compound & system & functional & remark & band center of the minority-spin Mn d impurity band in the conduction band relative to E$_{VBM}$ [eV] & minority-spin Mn d resonant band minimum in the conduction band relative to the VBM [eV] & top of the spin-minority Mn d states lying in the conduction band relative to the valence band maximum [eV] & minority-spin Mn d-level occupancy in the CB [%] & share on Mn of the minority-spin Mn d level in the conduction band [%] \\
\hline
Mn-doped InGaZnO$_4$ (R3m, 11.1% of Ga sites substituted, 1.4×10²¹ cm⁻³) & ordered uncharged dopants in a crystal with separate gallium and zinc layers, r2SCAN-optimized lattice of the undoped material, spin-orbit effects ignored & TASK on r2SCAN geometries & not checked against measurements & 4.85 & 4.53 & 5.59 & 0.0 & 76 \\